Task: estimate the r²SCAN result for BaAuGe2 in Cmcm.
Answer: avg. Bader charge (Ba) 1.34 e, avg. Bader charge (Au) -0.78 e and avg. Bader charge (Ge) -0.28 e